Calculated properties

When the reaction [C2H3O2]* + HfCl4 → Cl* + [C2H3O2]HfCl3 at a full inhibitor layer of acetic acid (bound by AcOH + OH* → C2H3O2* + H2O; 3.4 per nm²) on amorphous SiO2 surface bearing 4.1 OH groups per nm² (A = 1.45 nm², P = 10 Pa) is calculated with transition-state theory on r2SCAN+rVV10 (remark: not checked against measurements; an unconfirmed saddle; one patch of a glass that a learned potential made; the separated products may be too high; the slab has a lower form; with estimated vibrations), the log10 of the net rate per site in s⁻¹, ignoring competing reactions (150 °C) is -1.7, the log10 of the net rate per site in s⁻¹, ignoring competing reactions (250 °C) is 0.4 and the log10 of the net rate per site in s⁻¹, ignoring competing reactions (350 °C) is 0.3.